First-principles data

Q: What does rev-vdW-DF2 give for CoCl2_ad on the CoSi(100) facet terminated by both Co and Si and already bearing CH3 at a surface density of 6.8 nm⁻² (1.17 nm² of surface per periodic cell) (remark: the layer rearranges into a higher form than its reference, and a lower one may exist)?
A: The Bader charge on the adsorbate (net) is -0.92 e, the work function shift upon adsorption is 0.58 eV and the upper end of the adsorbate's harmonic vibrational spectrum is 346 cm^-1.

Q: What does BEEF-vdW on rev-vdW-DF2 geometries give for an ordered monolayer of the thiol C10H5F17S (R-SH → RS* + ½ H2, R = 1H,1H,2H,2H-perfluorodecyl) on bare Pd(111) (remark: this kind of calculation missed its lab check; r2SCAN+rVV10's magnetism here may be an artefact)?
A: The surface coverage that minimizes the energy per molecule (out of 2.54, 3.05 and 3.81) is 2.54 molecules/nm².

Task: estimate the DFT-r2SCAN result for an In atom (bonded to 6 O; 3.64 Å from the defect) at an O vacancy holding one H (charge -1; as H on metal; the missing O was bonded to 1 In and 2 Ga; nearest metals Ga at 1.7 Å, Ga at 1.8 Å, In at 2.4 Å, Zn at 2.8 Å and Zn at 3.2 Å) in am-InGaZnO4 (remark: such values missed their lab check, which had only other elements; a learned potential made the glass; metals trap two of the electrons, and in HSE06 such forms are almost never as stable as charge +1).
Answer: indium-115 quadrupolar coupling C_Q -133 MHz and electric field gradient asymmetry parameter 0.81

Task: estimate the LC-ωPBE result for a Ge dangling bond (backed by three Ge) near the interface of HfO2 on Ge(001) (0.7 Å into the Ge from interface 2, the lower (001) face of Ge against HfO2, total charge 0, reaction: among the atoms of Ge• + HCl, a step that breaks Ge-Ge, Hf-O and O-H and forms Ge-H and Hf-Cl) (remark: one path at one site in one model; an end point may not be fully relaxed; the path dips below its end; the products have a lower arrangement; not checked against measurements).
Answer: ΔE_rxn 1.82 eV

Q: What does DFT-PBEsol give for Ag substituting for W at the (112)[1-10] symmetric tilt grain boundary in C11b WSi2 (one solute atom per 0.82 nm²) (remark: not checked against measurements)?
A: The Rice-Wang change in cleavage work per impurity atom (negative when embrittling), impurity at its minimum-energy site on either cleaved surface is -2.21 eV.

Task: estimate the r2SCAN + Kubo-Greenwood on PBEsol geometries result for N atoms randomly occupying interstitial sites in titanium monoaluminide (No. 123) (concentration of 5.9 per 100 host sites, no thermal vibrations, isotropic average) (remark: not checked against measurements).
Answer: residual electrical resistivity 53.2 μΩ-cm and residual resistivity per unit defect concentration 9.0 μΩ cm per % of sites

Task: estimate the r2SCAN ΔSCF on r2SCAN+rVV10 geometries result for a surface Zn atom (bonded to 3 O, and to C of the adsorbate; 1.1 Å below the adsorbate-free surface's top heavy atom) beside intact adsorbed CO on hydroxylated (0001) surface of wurtzite ZnO with 5.6 bridging OH groups per nm² (coverage = 0.92/nm2) (remark: the slab has an unscreened polarization field; the slab's own field lowers the top's lines by roughly 0.2 eV against the substrate's; its calibration, in a metal, may not carry over; a bond of the surface opens).
Answer: Zn 2p3/2 BE (vs. E_vac of the adsorbate-free surface, one-point calibration to experiment) 1024.18 eV

Q: What does r2SCAN+rVV10 give for wurtzite ZnO with Na on 8.33% of the cation sites and compensating vacancies on 4.17% of the O sites (stress-free, one quasi-random Zn44Na4O46 cell, uniform polarization reversal through the layered hexagonal structure) (remark: not checked against measurements)?
A: The barrier height for polarization switching is 78.1 meV per formula unit, the energy of the switched state referenced to the as-built state, dopants staying on the same sites is -4.3 meV per formula unit and the switched charge density along c divided by two (P_s) is 79.2 μC/cm2.

Task: estimate the harmonic transition-state theory on RPBE//rev-vdW-DF2 result for the reaction Al(CH3)3I* + MoO2I* → Al(CH3)2I* + MoO2(CH3)I* on Mo(111) (remark: the path may rise further; only an estimate, as no saddle converged).
Answer: log10 of the backward rate constant in site⁻¹ s⁻¹ at 300 °C and unit coverages -6.7

Task: estimate the PBEsol on r2SCAN geometries result for an extra Mn atom in amorphous InGaZnO4 (charge +3, mean over cells) (remark: not checked against measurements; a learned potential made the glass; a lower path may be missing).
Answer: barrier for 10 Å migration out of its deepest site 2.95 eV

Task: estimate the r2SCAN+rVV10 result for the band of the umbrella of CH3 bonded to Si (3 modes per cell) at the reacting site after the step O-H* + SiMe3(NMe2) → O-SiMe3* + HNMe2 on Y2O3(111) (bixbyite, hydroxylated, 3.1 bridging OH/nm²) (cell covering 1.9 square nanometres) (remark: such values missed their lab check in r2SCAN+rVV10; the product may have lower forms).
Answer: minimum harmonic wavenumber among the band's modes 1243 cm^-1, harmonic vibrational frequency of the band's highest mode 1276 cm^-1, band position in the harmonic approximation with the electric vector perpendicular to the surface 1264 cm^-1 and harmonic wavenumber for an electric field parallel to the surface 1252 cm^-1

Q: What does LAK ΔSCF on r2SCAN geometries give for a Ga atom (neighbours O at 1.85, 1.88 and 1.89 Å; H at 1.64 Å; nearest metal Zn at 3.03 Å; 1.64 Å from the defect) at an O vacancy holding one H (charge +1; as H on metal; the missing O was bonded to 1 Ga and 3 Zn; nearest metals Ga at 1.8 Å, Zn at 2.1 Å, Zn at 2.4 Å, Zn at 2.5 Å and In at 3.2 Å) in amorphous In-Ga-Zn-O (In:Ga:Zn = 3:2:1) (remark: not checked against measurements; a learned potential made the glass; without the cell's charged background, about 0.2 eV higher per unit of positive charge)?
A: The Ga 2p XPS binding energy shift vs. the mean over Ga atoms in the defect-free film is 0.09 eV.

Task: estimate the transition-state theory on HSE06-D3(BJ)//r2SCAN+rVV10 with a CCSD(T) cluster correction result for the etch step (*N)2(*NH)Si(OH) + H2O(g) → (*N)(*NH)Si(OH)2 + *NH (H2O breaking the Si-N back bond (to *N), with a neighbouring group of the surface as the proton's relay) on (0001) face of beta-Si3N4 carrying 6.0 OH and 6.0 NH groups per square nanometer (computational cell spanning 1.50 nm² in the surface plane) (remark: r2SCAN+rVV10 missed its lab check on barriers; the saddle may be that of another motion; the surface is metastable, as it has a lower form).
Answer: log₁₀[r(1 Torr, 25 °C)/s⁻¹] for reaction from the gas phase (r per free site) -25.8, log₁₀[r(1 Torr, 250 °C)/s⁻¹] for reaction from the gas phase (r per free site) -14.1, log₁₀[r(1 Torr, 600 °C)/s⁻¹] for reaction from the gas phase (r per free site) -7.7, log₁₀ of the surface reaction rate constant k (s⁻¹) from the adsorbed state at 25 °C -23.4, log₁₀ of the surface reaction rate constant k (s⁻¹) from the adsorbed state at 250 °C -8.2 and log₁₀ of the surface reaction rate constant k (s⁻¹) from the adsorbed state at 600 °C -0.1

Q: What does DFT-r2SCAN give for lattice diffusion of Hf in Ir (remark: this method missed its lab check)?
A: The E_m of the substitutional Hf–Ir vacancy pair is 2.68 eV.

Task: estimate the r2SCAN-D4/SMD//B3LYP-D4 result for the wet-etch step in which aqueous NH2OH, reacting through its O, breaks the Ti-O bond of Ti(OH)3-OTi(OH)3 (cluster model for TiO2) (3 additional explicit H₂O, etchant at 1 mol L⁻¹, path starting with binding of the new group at the metal center) (remark: this method missed its lab check; includes the metal's uptake of water; the metal may hold too few waters; forms with a further bridge, which can be much lower, were left out).
Answer: Gibbs free energy of the reactant complex relative to the separated reactants at 25 °C -5.5 kJ/mol, Gibbs free energy of the first transition state (Ti-O bond formation and H transfer) relative to the separated reactants at 25 °C -3.9 kJ/mol, ΔG of the intermediate vs. separated reactants (bond intact, new ligand other than H2O on the metal, 25 °C) -22.8 kJ/mol, ΔG of TS2 vs. separated reactants (Ti–O cleavage, 25 °C) 22.2 kJ/mol and Gibbs free energy of the product complex relative to the separated reactants at 25 °C 5.9 kJ/mol

Q: What does r2SCAN + harmonic transition-state theory give for a near-interface V_O for SiO2 on polar 4H-SiC faces, model 3 (1.9 Å into the amorphous SiO2 from interface 1, the Si face, (0001), of 4H-SiC against SiO2, total charge 0, reaction: Si-Si + H2 → Si-H + H-Si) (remark: one path at one site in one model; the reactants have a lower arrangement; only H's modes are counted; no tunnelling; not checked against measurements)?
A: The k_H/k_D for the forward reaction at 125 °C is 1.8 and the k_H/k_D for the forward reaction at 400 °C is 1.9.

Task: estimate the r2SCAN on HSE06 geometries result for a pair made of an indium dopant on a tin site and a niobium dopant on a tin site in rutile tin(IV) oxide (charge +1, spin 1/2, about Cs symmetry, nucleus: Nb with 6 O at 1.90 to 2.05 Å, part of the defect, 5.02 Å from the atom with the most spin) (remark: transition-metal guests' couplings missed their lab check; in a test radical the isotropic part was over 25% off the all-electron value).
Answer: A_iso(⁹³Nb) -0.49 MHz and dipolar ⁹³Nb hyperfine coupling T (A∥ = A_iso + 2T) 0.11 MHz

Q: What does B3LYP-D4/C-PCM give for the aqueous oxidation of the Ge-Ge bond of GeH2(GeH3)-GeH3 (a cluster model of germanium) by HO2⁻ (2 further explicit waters, etchant at 1 mol/L, one-step oxidation) (remark: this method missed its lab check; ωB97M-V's barriers for Ge and SiGe are far above those from measured etch rates)?
A: The free energy rise between the two structures that determine the ωB97M-V barrier (25 °C) is 113.5 kJ/mol.

Task: estimate the HSE06 on r2SCAN geometries result for an In atom (bonded to 5 O and 1 H; to 5 O without the defect; 2.31 Å from the defect) at an O vacancy with one H 3.7 Å away (charge +1; as H on metal; the missing O was bonded to 3 In and 1 Zn; the metals nearest to the vacant site are Zn at 1.6 Å, In at 2.1 Å, In at 2.6 Å, Zn at 3.0 Å and In at 3.0 Å) in amorphous In-Ga-Zn-O (In:Ga:Zn = 5:1:3) (remark: such values missed their lab check, which had only other elements; a learned potential made the glass).
Answer: indium-115 quadrupolar coupling C_Q 322 MHz

Task: estimate the DFT-HSE06 result for F on O's site next to N on O's site in θ-Al2O3 (C2/m) (charge -1, spin 1/2, on the O site with 3 Al at a mean 1.83 Å and the O site with 4 Al at a mean 1.93 Å, about C1 symmetry, nucleus: F with 2 Al at 1.82 to 1.89 Å, part of the defect, 1.82 Å from the atom with the most spin) (remark: this charge is never the stable one).
Answer: net spin within the atom's Voronoi cell 0.080 electrons, l = 0 projected spin population in the atom's PAW sphere 0.010 electrons and site-projected net spin of p character (PAW sphere) 0.018 electrons

Q: What does RPBE give for aluminium arsenide (No. 216) (stretched along [100] with all other stress components relaxed to a constant 4 GPa hydrostatic pressure, stress and strain in excess of their hydrostatic values)?
A: The true stress σ at a tensile strain of 1% is 0.75 GPa, the true stress σ at a tensile strain of 2.5% is 1.93 GPa, the true stress σ at a tensile strain of 5% is 4.07 GPa, the true stress σ at a tensile strain of 7.5% is 6.37 GPa, the true stress σ at a tensile strain of 10% is 8.77 GPa and the true stress σ at a tensile strain of 12.5% is 11.2 GPa.

Task: estimate the DFT-r2SCAN result for an unsupported Ø 0.84 nm nanowire with [001] axial orientation, made of rhodium monosilicide (No. 62) (wire stoichiometry Rh13Si13, 26 atoms in the 1D unit cell) (remark: not checked against measurements; partly reconstructed from the ideal cut).
Answer: excess energy with respect to bulk at 0 K 0.878 eV atom⁻¹ and excess energy normalized by the nominal surface area at 0 K 2.17 J/m²

Q: What does HSE06 on r2SCAN+rVV10 geometries give for ferroelectric orthorhombic HfO2 (space group Pca21) with 3.12% of the anion sites occupied by N and 3.12% by F (homogeneous switching, Pca2_1 → Pbcm → Pca2_1 with O crossing the cation planes, stress-free Hf32O60N2F2 cell) (remark: not checked against measurements)?
A: The barrier height for polarization switching is 191.9 meV per formula unit.

Q: What does ωB97X-D3(BJ) give for the homogeneous gas reaction in which SiHCl3 and BBr3 swap ligands to yield SiBrCl3 and BHBr2?
A: The entropy of activation at 298 K with respect to the free reactants (singlet channel, 1 bar standard state) is -171.8 J/(mol K) and the zero-point energy correction to the activation enthalpy from separated reactants (singlet pathway) is 4.6 kJ/mol.